Calculated properties

r2SCAN gives ordered In₀.₂₅Al₀.₇₅Sb [#121] a heat of formation of -0.25 eV/atom. AM05 predicts that ZnZr [#164] has a DOS within ~0.2 eV of EF of 0.819 states/eV per atom and an average electron speed at the Fermi level of 3.302 10⁵ m/s. HSE06 predicts that K2CaH3F [Immm] (-0.5% biaxial strain in the (001) plane) has a first-shell H bond distance (max.) of 2.298 angstrom and a perpendicular strain ε⊥ along the (001) normal of 0.275 %. HSE06 gives NaKSeO₄ [#82] a calculated direct band gap of 5.877 eV. r2SCAN gives RbLi₂BiBr₅Cl [#1] (remark: doubtful) a hole eff. mass (directional harmonic avg.) of 2.244 m_e. HISS+SOC gives LaAlPAs [Cm] a calculated direct band gap of 0.897 eV. PBEsol gives Zn₃V₂O₈ [#64] a volume of 11.0 Å3/atom. r2SCAN gives KNaTl₂Br₄ [#10] a lowest q = 0 optical phonon frequency ν_opt (minus sign if imaginary) of 26.01 cm-1, a mean electronic dielectric constant ε∞ of 3.401 and a long-wavelength index of refraction (isotropic average) of 1.844. SevenNet-0 (machine-learned potential) gives PtIr₃Ge₂Si₂ [#38] a lowest q = 0 optical phonon frequency ν_opt (minus sign if imaginary) of 43.47 cm-1. rigid-ion Morse (force field) gives BaSr₅Si₂O₁₀ [#42] (-3.6% (001) biaxial strain) a volume of 14.7 Å3/atom. r2SCAN+rVV10 predicts that TaRhRuCu [F-43m] has a heat of formation of -0.30 eV/atom. LDA gives InGa₂N₂Sb [#44] a DOS within ~0.4 eV of EF of 0.201 states/eV per atom. HSE06 predicts that AgHg₂BSe₂S₂ [#31] has a calculated direct band gap of 1.213 eV. vdW-DF2 predicts that HfZrS₃Te [#8] (-0.75% (100) biaxial strain) has a volume of 27.5 Å3/atom. LDA gives WRu₂Si [#123] (remark: without LO-TO splitting) a top zone-centre optical mode of 358 cm-1. HSE06 predicts that SrO₂ [#15] (P = 7.5 GPa) has a calculated VBM–CBM gap of 4.56 eV. PBEsol predicts that RuNi₂Cu [#187] (-0.5% (112̄0) biaxial strain) (remark: without LO-TO splitting) has a top zone-centre optical mode of 295 cm-1. PBEsol gives ZrPd₂Ga [#194] a lowest q = 0 optical phonon frequency ν_opt (minus sign if imaginary) of 75.68 cm-1, a 300 K lattice-scattering resistivity in the basal plane of 22.58 micro-ohm cm, a ρc (phonon-limited, 300 K) of 37.32 micro-ohm cm, an electron-phonon coupling strength λ of 0.499 and an electron mean free path at 300 K of 4.917 nm. rSCAN predicts that BaSrAgBi [#216] (P = 4 GPa) has a volume of 31.7 Å3/atom. PBEsol+DMFT predicts that LaAuPd2 [R3m] has a long-time d-shell moment in the paramagnet (maximum over sites) of 0.019 μB, a largest unscreened (instantaneous) d-shell local moment of 0.675 μB and a quasiparticle mass renormalisation of 1.019. HSE06 gives LaCuSe2 [C2/m] a calculated VBM–CBM gap of 2.26 eV. r2SCAN predicts that Cs₄TlI₄Cl [#79] (remark: without LO-TO splitting) has a top zone-centre optical mode of 104 cm-1. SCAN gives Sn₅PbSi₄Ge₂ [#1] (remark: doubtful: it includes the strain energy of another functional's geometry) a heat of formation of 0.16 eV/atom. BEEF-vdW predicts that Ba₂SbZnN [#123] has a volume of 29.6 Å3/atom. PET-MAD-S 1.6 (machine-learned potential) predicts that LaAuN [#129] (remark: without LO-TO splitting) has a top zone-centre optical mode of 415 cm-1. r2SCAN+rVV10 predicts that BiAsTe₃ [#8] has an average electron effective mass of 0.17 m_e. PET-OMat-S (machine-learned potential) predicts that AlB3Sb3As [Cm] has a heat of formation of 0.31 eV/atom. HSE06 gives Ta₃HfC₄ [#47] a DOS within ~0.2 eV of EF of 0.261 states/eV per atom, an isotropic shear modulus μ (Hill approximation) of 237.1 GPa, a VRH-averaged elastic modulus E of 571.9 GPa, a ν_VRH of 0.206, a longitudinal sound velocity vl (polycrystalline) of 6.737 km/s and an isotropic aggregate VS of 4.099 km/s. r2SCAN+D3(BJ)+SOC predicts that YAu₂AgGa₂ [#164] has a volume of 18.5 Å3/atom. PET-MAD-S 1.6 (machine-learned potential) predicts that NbZrC [P3m1] (remark: without LO-TO splitting) has a top zone-centre optical mode of 542 cm-1. r2SCAN gives Nb6Pt3CuNi2 [C2/m] a DOS within ~0.4 eV of EF of 0.658 states/eV per atom, an ω_max(Γ) of the simulation cell of 266.8 cm-1 and a mixing energy relative to Nb₂PtNi and Nb₂PtCu in the P4/mmm structure of -1.707 meV atom⁻¹. MS2 gives Sc₂RuAl [#225] a DOS within ~0.2 eV of EF of 0.547 states/eV per atom and an average electron speed at the Fermi level of 4.443 10⁵ m/s.